{"formula": "HfW5N6", "sg": "C2/m", "xc": "GGA-PBEsol", "mean atomic volume [Å^3/atom]": 11}
{"formula": "LuYIn2O6", "sg": "Imm2", "xc": "r2SCAN+D3(BJ)", "mean atomic volume [Å^3/atom]": 13}
{"formula": "CdZnSe2", "sg": "P3m1", "xc": "GGA-PBEsol", "mean atomic volume [Å^3/atom]": 25}
{"formula": "SrCdO2", "sg": "P4/mmm", "xc": "GGA-PBEsol", "mean atomic volume [Å^3/atom]": 16}
{"formula": "SnGeSi2O8", "sg": "Cmmm", "xc": "r²SCAN", "mean atomic volume [Å^3/atom]": 9}
{"formula": "Ag2AuBr3", "sg": "P-3m1", "xc": "PET-OMat-S (machine-learned potential)", "mean atomic volume [Å^3/atom]": 25}
{"formula": "CuCo3", "sg": "R-3m", "xc": "PET-OMat-S (machine-learned potential)", "mean atomic volume [Å^3/atom]": 11}
{"formula": "ZrWSn2Se4S4", "sg": "C2/m", "case": "-0.75% biaxial strain in the (100) plane", "xc": "DFT-LDA", "mean atomic volume [Å^3/atom]": 23}
{"formula": "WMo", "sg": "Cmme", "case": "-1.6% biaxial strain in the (001) plane", "xc": "DFT-LDA", "mean atomic volume [Å^3/atom]": 15}
{"formula": "Fe2PtPdNi4", "sg": "Pmmm", "xc": "GGA-PBEsol", "mean atomic volume [Å^3/atom]": 12}
{"formula": "RbCs4F3Br2", "sg": "P4/mmm", "xc": "GGA-PBEsol", "mean atomic volume [Å^3/atom]": 28}
{"formula": "W3MoS4Se4", "sg": "Cm", "case": "+1.6% biaxial strain in the (100) plane", "xc": "PBE+D3(BJ)", "mean atomic volume [Å^3/atom]": 19}